| compound | symmetry | method | result |
|---|---|---|---|
| Cu5Ge2S7 | Cc | DFT-r2SCAN | band centre from the Fermi level (filled shells, S 3p) -4.14 eV |
| monoclinic La6BiAs3P2 | #12 | r2SCAN+rVV10 | band centre from the Fermi level (filled shells, P 3p) -1.74 eV |
| tetragonal ThSbTe | #129 | r2SCAN+rVV10 | band centre from the Fermi level (filled shells, Sb 5p) -3.45 eV; electrons per atom (filled shells, Te 5s) 1.7; band centre from the Fermi level (filled shells, Te 5s) -12.24 eV; electrons per atom (filled shells, Te 5p) 4.4; band centre from the Fermi level (filled shells, Te 5p) -3.93 eV |
| BaPa2Se5 | I4/mcm | r2SCAN+rVV10 | band centre from the Fermi level (filled shells, Se 4p) -3.47 eV |
| monoclinic Sn6As2TeSe3 | #12 | r2SCAN+rVV10 | band centre from the Fermi level (filled shells, Se 4p) -3.29 eV |
| tetragonal YCoAs2 | #129 | DFT-r2SCAN | band centre from the Fermi level (filled shells, As 4p) -3.80 eV |
| LaScTe2 | R-3m | r2SCAN+rVV10 | band centre from the Fermi level (filled shells, Te 5s) -12.55 eV; electrons per atom (filled shells, Te 5p) 4.5; band centre from the Fermi level (filled shells, Te 5p) -4.29 eV |
| tetragonal BaAg2AlTe4 | #121 | r2SCAN+rVV10 | band centre from the Fermi level (filled shells, Te 5s) -10.87 eV; electrons per atom (filled shells, Te 5p) 4.7; band centre from the Fermi level (filled shells, Te 5p) -2.27 eV |
| orthorhombic La3MnS6 | #36 | r2SCAN+rVV10 | band centre from the Fermi level (filled shells, S 3p) -2.24 eV |
| monoclinic Cu3In2Cr4Se12 | #12 | DFT-r2SCAN | band centre from the Fermi level (filled shells, Cr 3d) -2.05 eV; electrons per atom (filled shells, Se 4p) 4.6; band centre from the Fermi level (filled shells, Se 4p) -2.82 eV |
| hexagonal La5Pb3C | #193 | DFT-r2SCAN | band centre from the Fermi level (filled shells, Pb 6p) -1.36 eV; electrons per atom (filled shells, C 2p) 3.1; band centre from the Fermi level (filled shells, C 2p) -1.53 eV |
| monoclinic Rb2Hg2PuTe4 | #12 | r2SCAN+rVV10 | band centre from the Fermi level (filled shells, Pu 5f) -1.01 eV; electrons per atom (filled shells, Te 5s) 1.8; band centre from the Fermi level (filled shells, Te 5s) -11.78 eV; electrons per atom (filled shells, Te 5p) 4.8; band centre from the Fermi level (filled shells, Te 5p) -3.03 eV |
| tetragonal YFe2As2 | #139 | DFT-r2SCAN | band centre from the Fermi level (filled shells, As 4p) -4.02 eV |
| rhombohedral Y8SnBi3Te4 | #166 | r2SCAN+rVV10 | band centre from the Fermi level (filled shells, Bi 6s) -11.50 eV; electrons per atom (filled shells, Bi 6p) 3.9; band centre from the Fermi level (filled shells, Bi 6p) -2.91 eV; electrons per atom (filled shells, Te 5s) 1.6; band centre from the Fermi level (filled shells, Te 5s) -12.73 eV; electrons per atom (filled shells, Te 5p) 4.6 |
| trigonal Ta2MoTe2S4 | #156 | r2SCAN+rVV10 | band centre from the Fermi level (filled shells, Te 5p) -3.10 eV; electrons per atom (filled shells, S 3p) 4.4; band centre from the Fermi level (filled shells, S 3p) -3.42 eV |
| tetragonal CsEuAg2Te4 | #99 | r2SCAN+rVV10 | band centre from the Fermi level (filled shells, Eu 4f) -0.23 eV; electrons per atom (filled shells, Te 5s) 1.8; band centre from the Fermi level (filled shells, Te 5s) -11.26 eV; electrons per atom (filled shells, Te 5p) 4.5; band centre from the Fermi level (filled shells, Te 5p) -2.75 eV |
| rhombohedral Ag6BiCl12 | #148 | r2SCAN+rVV10 | band centre from the Fermi level (filled shells, Cl 3p) -2.70 eV |
| tetragonal SrCu2InS4 | #121 | DFT-r2SCAN | band centre from the Fermi level (filled shells, S 3p) -3.26 eV |
| Ca2Ni4GaAs3 | P-4m2 | DFT-r2SCAN | band centre from the Fermi level (filled shells, As 4s) -11.89 eV; electrons per atom (filled shells, As 4p) 4.1; band centre from the Fermi level (filled shells, As 4p) -4.13 eV |
| Ba2CuZrSe5 | Cmc21 | r2SCAN+rVV10 | band centre from the Fermi level (filled shells, Se 4p) -2.23 eV |
| hexagonal Sc4SiC2Sb | #187 | DFT-r2SCAN | band centre from the Fermi level (filled shells, Sb 5s) -9.63 eV; electrons per atom (filled shells, Sb 5p) 3.6; band centre from the Fermi level (filled shells, Sb 5p) -3.18 eV |
| monoclinic TaNb2Se4S2 | #8 | r2SCAN+rVV10 | band centre from the Fermi level (filled shells, S 3p) -3.38 eV |
| Sn3Te2S | C2/c | r2SCAN+rVV10 | band centre from the Fermi level (filled shells, Te 5p) -3.39 eV; electrons per atom (filled shells, S 3p) 4.6; band centre from the Fermi level (filled shells, S 3p) -3.62 eV |
| Na4Bi3MnSe8 | R-3m | r2SCAN+rVV10 | band centre from the Fermi level (filled shells, Se 4p) -2.17 eV |